Calculated properties

- cubic MgIrNiGa intermetallic [F-43m]: HSE12 density of states within about 0.4 eV of the Fermi energy 0.295 states/eV per atom
- Ti3Ta2NbRu6 [Fmm2]: mBEEF density of states within about 0.4 eV of the Fermi energy 1.077 states/eV per atom
- monoclinic ordered Sn0.6Ge0.4 [C2]: HSEsol density of states within about 0.4 eV of the Fermi energy 0.057 states/eV per atom
- inverse Heusler CoFe2Ge: DFT-PBEsol density of states within about 0.4 eV of the Fermi energy 0.641 states/eV per atom, spin polarisation of the electronic states near the Fermi level 0.07 %, maximum atom-resolved spin moment 2.658 μ_B
- trigonal TiSi3TaC5 [P3m1], neutral Vac_C defect (site 1 of 5), calculated in a cell of 40 atoms: DFT (LDA) density of states within about 0.4 eV of the Fermi energy 0.209 states/eV per atom
- monoclinic Sc4Zr intermetallic [C2/m]: DFT-r2SCAN density of states within about 0.4 eV of the Fermi energy 1.479 states/eV per atom
- hexagonal ErAl3C3 (erbium aluminum carbide) [P6_3/mmc], neutral Vac_Al defect (3-fold site), calculated in a cell of 42 atoms: DFT-PBEsol density of states within about 0.4 eV of the Fermi energy 0.704 states/eV per atom, spin polarisation of the electronic states near the Fermi level -67.37 %, total spin magnetic moment of the cell 16.19 μ_B, maximum atom-resolved spin moment 2.762 μ_B
- trigonal LuPdSn intermetallic [P31m]: r2SCAN+D3(BJ)+SOC density of states within about 0.4 eV of the Fermi energy 0.376 states/eV per atom
- Pd3CuGa2 [C2/c], Ag substituting for Cu, 1 in 4: DFT-PBEsol density of states within about 0.4 eV of the Fermi energy 0.265 states/eV per atom
- tetragonal ZrAu5Ag2 intermetallic [I4/mmm]: DFT-PBEsol density of states within about 0.4 eV of the Fermi energy 0.392 states/eV per atom
- tetragonal Y2ScInO (yttrium scandium indium oxide) [P4/mmm]: DFT-r2SCAN density of states within about 0.4 eV of the Fermi energy 0.653 states/eV per atom
- tetragonal Ba2Au4GaGe3 (barium gold gallium germanide) [P-4m2], neutral Vac_Ba defect, calculated in a cell of 30 atoms: DFT-r2SCAN (remark: doubtful: the average over energy may be far from the value at the Fermi level itself, and can even change the other way) density of states within about 0.4 eV of the Fermi energy 0.472 states/eV per atom
- orthorhombic HfRuCoAl intermetallic [Imm2]: DFT (LDA) density of states within about 0.4 eV of the Fermi energy 0.271 states/eV per atom
- h-Al2Ti, Ru_Al defect (site 1 of 3), x_Ru = 4.17%: optB88-vdW density of states within about 0.4 eV of the Fermi energy 0.564 states/eV per atom
- V6MoRu [P4/mmm], Ti substituting for V (site 1 of 3), 1 in 24: DFT-PBEsol density of states within about 0.4 eV of the Fermi energy 1.070 states/eV per atom
- trigonal YNiIn intermetallic [P31m]: DFT-HSE06 density of states within about 0.4 eV of the Fermi energy 0.525 states/eV per atom